Simulation summary

According to HSE06, tantalum substituting for arsenic in monoclinic diarsenic triselenide (4e position, CN = 3 (Se), average neighbour distance 2.42 Å) (remark: this charge state isn't settled) has a dNN(Ta–Se) at q = +2 of 2.36 Å, an off-center displacement of Ta (charge state +2) of 0.69 Å, a dNN(Ta–Se) at q = +1 of 2.40 Å, an off-center displacement of Ta (charge state +1) of 0.60 Å, a dNN(Ta–Se) at q = 0 of 2.31 Å and an off-center displacement of Ta (charge state 0) of 0.83 Å.

According to ωB97X-D3(BJ), gaseous MoCl2I (name: dichloroiodomolybdenum) has an ω_harm (mode 1 of 6, numbered by increasing wavenumber) of 56 cm^-1, an ω_harm (mode 2 of 6, numbered by increasing wavenumber) of 73 cm^-1, an ω_harm (mode 3 of 6, numbered by increasing wavenumber) of 92 cm^-1, an ω_harm (mode 4 of 6, numbered by increasing wavenumber) of 256 cm^-1, an ω_harm (mode 5 of 6, numbered by increasing wavenumber) of 422 cm^-1 and an ω_harm (mode 6 of 6, numbered by increasing wavenumber) of 454 cm^-1.

According to r2SCAN, a pair made of oxygen on the nitrogen site and a missing silicon atom in sinoite (disilicon dinitride oxide) (defect charge of +1) has a q_Bader(O) for one atom 3.3 Å from the defect center of -1.64 e, a q_Bader(Si) for one atom 3.4 Å from the defect center of 3.09 e, a q_Bader(O) for one atom 3.6 Å from the defect center of -1.63 e, a mean Bader charge on 2 O atoms at 4.0 Å from the defect centre of -1.64 e, a q_Bader(N) for one atom 4.3 Å from the defect center of -2.31 e and a q_Bader(N) for one atom 4.4 Å from the defect center of -2.28 e.

At the RPBE//rev-vdW-DF2 level, the SiCl2F2* → SiClF2* + Cl* step on the Ni-terminated δ-Ni2Si(100) slab (axes b < a < c) (remark: the reactant is unbound in this method, so this means little) shows an intrinsic activation energy of the surface step, from the adsorbed reactant of 0.35 eV.

At the r²SCAN+rVV10//rev-vdW-DF2 level, SiH2Cl* → SiHCl* + H* on the Si-terminated Mo3Si(110) surface (remark: the same calculation in rev-vdW-DF2 missed its lab check) shows an intrinsic activation energy of the surface step, from the adsorbed reactant of 0.02 eV.

At the r2SCAN level, an O atom (bonded to 1 In, 2 Ga and 1 Zn; to 1 In and 2 Ga without the defect; 2.80 Å from the defect) at an O vacancy holding one H (charge +1; as H on metal; the missing O was bonded to 2 Ga and 2 Zn; nearest metals Zn at 1.6 Å, Zn at 2.2 Å, Ga at 2.3 Å, Ga at 2.6 Å and Ga at 3.5 Å) in a-InGaZnO4 cooled at a rate of 3 × 10¹² K/s (remark: not checked against measurements; a learned potential made the glass; without the cell's charged background, about 0.2 eV higher per unit of positive charge; with the core hole its sign may differ) shows an O 1s binding energy shift in the initial-state approximation, relative to the O mean in the pristine film of -0.15 eV and an initial-state ΔBE(O 1s) vs. the same atom without the defect of 0.18 eV.

According to HSE06, a pair made of aluminum substituting for indium and nitrogen substituting for oxygen in cubic diindium trioxide (lowest-energy configuration for each charge state) (remark: its two charges lie on unlike sites or axes; not checked against measurements) has an E(0/+) - E_VBM of 1.98 eV, a pressure coefficient of ε(+1/0) − EV of -4 meV/GPa and a pressure coefficient of EC − ε(+1/0) of 42 meV/GPa.

At the r²SCAN-D4//ωB97X-D3(BJ) level, gaseous Rh(O)H2⁺ (triplet, rearranged, cation of: dihydridooxorhodium) shows a change in electronic energy from triplet to quintet of 0.44 eV.

According to ωB97X-D3(BJ), gaseous RhOI⁻ (quartet, anion of: iodooxorhodium) has an ω_harm (mode 1 of 4, numbered by increasing wavenumber) of 92 cm^-1, an ω_harm (mode 2 of 4, numbered by increasing wavenumber) of 94 cm^-1, an ω_harm (mode 3 of 4, numbered by increasing wavenumber) of 177 cm^-1 and an ω_harm (mode 4 of 4, numbered by increasing wavenumber) of 852 cm^-1.

According to LDA, zirconium-alloyed rutile TiO2 containing 1 Zr in place of Ti per 16 formula units (stress-free, space group Fmmm, the ideal rutile cell's axes a ≤ b, single domain at 0 K and fixed strain) (remark: the same calculation in r2SCAN+rVV10 missed its lab check; functionals disagree over twofold along one direction; functionals disagree on whether it's polar; undoped rutile TiO2 comes out much too soft) has an average total (electronic + ionic) dielectric constant of 393, a static dielectric constant along a of 287, a total (electronic + ionic) dielectric constant along b of 287 and a total (ionic + electronic) dielectric constant in the c direction of 610.

According to HSE06 on r²SCAN geometries, an O atom (bonded to 2 In and 2 Zn; 2.65 Å from the defect) at interstitial H (charge -1; as H on metal; nearest metals Zn at 1.6 Å, Zn at 1.8 Å, In at 2.6 Å, In at 2.8 Å and Zn at 3.2 Å) in amorphous In-Zn oxide (In:Zn = 1:1) (remark: such values missed their lab check; a learned potential made the glass; usually not the lowest form at this charge; includes a lasting rearrangement of the glass) has a C_Q(¹⁷O) of 0.90 MHz.

At the LDA level, polar orthorhombic (Pca21) Hf0.5Zr0.5O2 with Sr on 6.25% of the cation sites and compensating vacancies on 3.12% of the O sites ((111) film at +2% biaxial strain, one quasi-random Hf15Zr15Sr2O62 cell, single domain, axis 1 the long one and 3 along the polarization as counted from fluorite) (remark: not checked against measurements) shows a stiffness tensor element c11 of 289 GPa, a stiffness tensor element c22 of 350 GPa, a stiffness tensor element c33 of 360 GPa, a stiffness tensor element c23 of 117 GPa, a stiffness tensor element c13 of 108 GPa and a stiffness tensor element c12 of 129 GPa.

According to RPBE ΔSCF on r²SCAN+rVV10 geometries, an N atom (in C8H20N2Si; bonded to H, C and Si, and to Ru of the surface) of reacted SiH2(NHtBu)2 (split into C8H21N2Si (on Ru) and H (on Ru)) on adsorbate-free Ru(0001) (at a coverage of 0.63/nm²) (remark: not checked against measurements; other products may be lower) has a core-level N 1s binding-energy shift (relative to N bonded to H, C and Si in gaseous SiH2(NHtBu)2, after adding the adsorbate-free surface's work function) of -0.13 eV.

At the r²SCAN+rVV10 level, ferroelectric Pca21-phase ZrO2 with uncompensated V_O (3.12% of O sites) (single-domain (001)-oriented film, 0% biaxial strain, Zr32O62 supercell, axis 1 along the long axis, axis 3 along the polarization referenced to fluorite) (remark: not checked against measurements) shows a 33 component of the piezoelectric stress tensor e of -2.03 C/m2, a 31 component of the piezoelectric stress tensor e of -1.49 C/m2, a 32 component of the piezoelectric stress tensor e of -1.84 C/m2, a 15 component of the piezoelectric stress tensor e of -0.23 C/m2 and a 24 component of the piezoelectric stress tensor e of 0.71 C/m2.

According to transition-state theory on r²SCAN-D4//PBE0-D3(BJ), the gas-phase reaction SiMe3(OEt) → SiHMe3 + MeCHO (remark: not checked against measurements) has a log10 of the first-order rate coefficient at the high-pressure limit, in s⁻¹, at 200 °C of -18.5, a log10 of the first-order rate coefficient at the high-pressure limit, in s⁻¹, at 300 °C of -12.9 and a log10 of the first-order rate coefficient at the high-pressure limit, in s⁻¹, at 400 °C of -9.0.

At the r2SCAN level, an O atom (bonded to 1 In and 2 Ga at 1.83 to 2.07 Å) in amorphous oxide of In and Ga in the atomic ratio 1:1 (quenched, defect-free, sample ID 2) (remark: such values missed their lab check; a learned potential made the glass) shows a C_Q(¹⁷O) of 5.72 MHz and a quadrupolar asymmetry parameter ηQ of 0.18.

At the scalar-relativistic r²SCAN level, an isolated pair of neutral C and Ta atoms (lowest electronic state found, the interaction energy over the bare nuclei's repulsion) (remark: not checked against measurements; lacks spin-orbit coupling, which matters here) shows a Coulomb screening function at an internuclear distance of 0.8 Å of 0.0153, a Coulomb screening function at an internuclear distance of 0.9 Å of 0.00985, a Coulomb screening function at an internuclear distance of 1 Å of 0.00616, a Coulomb screening function at an internuclear distance of 1.1 Å of 0.00362, a Coulomb screening function at an internuclear distance of 1.2 Å of 0.00183 and a Coulomb screening function at an internuclear distance of 1.3 Å of 0.000569.

At the optB88-vdW//r²SCAN+rVV10 level, bis(ethylbenzene)molybdenum adsorbed on a full inhibitor layer of butylphosphonic acid (bound by BuPO3H2 + OH* → PC4H10O3* + H2O; 5.4 per nm²), less one molecule per cell, on a-Al2O3 (7.2 OH/nm²) (1.11 nm² periodic slab model) (remark: not checked against measurements; crowded by its periodic images; one patch of a glass that a learned potential made; the reference layer relaxed to a lower form; the slab has a lower form) shows a molecular ΔE_ads (negative for binding) of -1.28 eV.

According to r2SCAN, a Zn atom (bonded to 4 O; 3.46 Å from the defect) at interstitial H (charge -1; as a hydroxyl; nearest metals Ga at 2.5 Å, Zn at 2.6 Å, Zn at 2.6 Å, In at 2.6 Å and Zn at 2.7 Å) in amorphous 1:1:4 indium-gallium-zinc oxide (remark: not checked against measurements; a learned potential made the glass; it may ionize in a larger cell; metals trap two of the electrons, and in HSE06 such forms are almost never as stable as charge +1; without the cell's charged background, about 0.2 eV higher per unit of positive charge; with the core hole its sign may differ) has a Zn 1s binding energy shift in the initial-state approximation, relative to the Zn mean in the pristine film of -0.08 eV and an initial-state ΔBE(Zn 1s) vs. the same atom without the defect of -0.02 eV.

According to HSE06-D3(BJ) on r²SCAN+rVV10 geometries, a parallel bilayer of GaSe-type AlTe on InSe in AbbA BccB stacking (anion positions in capital letters, lowest plane first, strained to remove the lattice mismatch) (remark: not checked against measurements) has an electrostatic potential jump from the vacuum below to the vacuum above of 78.8 mV.

According to B3LYP-D4/C-PCM, the third transition state in the aqueous cleavage of the Ge-Ge bond of Ge(SiH3)2(OH)-GeH3 (a cluster model of SiGe) by OH⁻ (3 further explicit waters, etchant at 1 mol/L, associative path; at this point: H transfer) has a r(Ge–Ge_leaving) of 4.133 Å and an imag. freq. (abs. value) of 1337 cm^-1.

According to transition-state theory on optB88-vdW//r²SCAN+rVV10 (no better than guessing on published processes), the initial uptake of MoO2Cl2 with no inhibitor on bare Mo(110) versus 4H-SiC(0001), with one OH on each top Si atom (precursor at 10 Pa) (remark: r2SCAN+rVV10 missed its lab check on sticking probabilities; first steps on ideal surfaces, not a film's selectivity; this approach missed its lab check on selectivity; uptake on Mo(110) may be too high; uptake on hydroxylated SiC is rough) has a log10(rate on Mo(110) / rate on hydroxylated SiC) at 250 °C of 8.5, a log10(rate on Mo(110) / rate on hydroxylated SiC) at 400 °C of 7.9 and a log10(rate on Mo(110) / rate on hydroxylated SiC) at 550 °C of 7.5.

According to PBEsol, Mg2Ga5 (space group I4/mmm) (after r2SCAN structural relaxation) has a ρ₀λ product along a (constant mean free path approximation) of 15.2 ×10⁻¹⁶ Ω m², a product of bulk resistivity and electron mean free path for current along c, with constant mean free path of 26.9 ×10⁻¹⁶ Ω m² and a ρ·λ (constant-MFP model, with ρ taken as 3/Tr σ) of 17.7 ×10⁻¹⁶ Ω m².

According to r²SCAN+rVV10//rev-vdW-DF2, SiI3N(CH3)2 adsorbed on the (10-12) facet of TaSi2 with Si as the terminating layer (remark: the same calculation in rev-vdW-DF2 missed its lab check) has an adsorption energy (negative values indicate binding) of -0.94 eV and a ΔE_form against gas-phase CH4, NH3, SiH4, HI and H2 of -1.47 eV.

At the RPBE//rev-vdW-DF2 level, AlCl adsorbed on the (110) facet of Al3Ti with Al as the terminating layer (remark: the same calculation in rev-vdW-DF2 missed its lab check) shows an adsorption energy (negative values indicate binding) of -1.78 eV and a formation energy (reference species: Al(s), HCl(g), H2(g)) of -1.44 eV.

At the r2SCAN level, H bound to a monovacancy in gold (space group Fm-3m) (remark: not checked against measurements) shows a common logarithm of the vacancy content per matrix atom that puts half of the H in H–vacancy complexes at 100 °C of -4.8, a common logarithm of the vacancy content per matrix atom that puts half of the H in H–vacancy complexes at 400 °C of -2.7 and a common logarithm of the vacancy content per matrix atom that puts half of the H in H–vacancy complexes at 800 °C of -1.6.

At the r²SCAN+rVV10 level, tetragonal (P42/nmc) ZrO2 doped with 3.12 at.% Sn (cation basis) (zero pressure, one Zr31SnO64 SQS) shows a Z*(Sn), mean of 4.44 e, a Z*(Zr), mean of 5.44 e and a Z*(O), mean of -2.70 e.

At the HSE06 on r²SCAN+rVV10 geometries level, B-substituted wurtzite AlN (4.17% cation-site substitution) ((0001) film, εxx = εyy = 0%, single SQS cell (Al46B2N48), lowest unconstrained switching pathway found, 48 f.u. switched) (remark: not checked against measurements) shows a polarization reversal barrier of 84.6 meV per formula unit.

At the r²SCAN+rVV10 level, the reaction HfCl4 → HfCl3* + Cl* on hydroxylated m-HfO2(-111) (2.3 terminal OH/nm², 2.3 bridging OH/nm²) (1.31 nm² periodic slab model) (remark: this method missed its lab check on barriers; a higher saddle may lie on the way; other bonds change too) shows a ΔE‡ (from the adsorbed state) of 0.35 eV and a transition-state energy referenced to the reactants at infinite separation of -2.69 eV.

According to r²SCAN+rVV10, a free-standing (101) film of 8 cation layers cut from polar orthorhombic (Pca21) ZrO2 (polar axis c, with 1 NH3 taken up on each face per 37 Å² cell) (remark: not checked against measurements; it may have no barrier to the lower form; sensitive to the arrangement of H; only metastable; the k-mesh can miss a band edge) has an IP of the P+ surface of 4.43 eV, an ionization energy of the negative polar surface of 5.70 eV, a depth of the conduction band minimum below the vacuum level of the positive polar face of 1.69 eV, an electron affinity E_vac − EC on the side with negative bound polarization charge of 2.97 eV and a theoretical band gap (counting any surface states) of 2.7 eV.

According to ωB97X-D3(BJ), gaseous Mo(NtBu)2Cl2 (name: bis(tert-butylimido)dichloromolybdenum) has a central atom–ligand distance d(Mo–N) of 1.703 Å, a central atom–ligand distance d(Mo–Cl) of 2.288 Å, a Cl–Mo–Cl angle of 119 deg, a θ_Cl-Mo-N of 107 deg and a N–Mo–N angle of 110 deg.

At the rev-vdW-DF2 level, a vacancy of S beside a vacancy of S across the layer in free-standing monolayer GeS (puckered) shows a favored charge state with the Fermi energy at the gap centre of 0.00 e.